Y<sub>4</sub>IrIn<sub>3</sub> [P4/mmm], 193Ir Mössbauer spectroscopy; r2SCAN; isomer shift against Ir metal (Ir): 1.64 mm/s
Ti4MnIr [P4/mmm], 193Ir Mössbauer spectrum; r2SCAN; isomer shift against Ir metal (Ir): 1.45 mm/s
Zr<sub>3</sub>NiIrPtAl<sub>3</sub> [P-6], 193Ir Mössbauer spectroscopy; r2SCAN; isomer shift against Ir metal (Ir): 1.99 mm/s
TiIrPdAl [I-4m2], 193Ir Mössbauer spectroscopy; r2SCAN; isomer shift against Ir metal (Ir): 0.55 mm/s